## Tl4SrZn3F12 in No. 229
r²SCAN results
conduction-band effective mass: 0.58 m_e

## C4H8K2N4NiO10 in P21/c
HSE results
calculated min. direct gap: 4.01 eV
calculated E_g (with SOC): 3.91 eV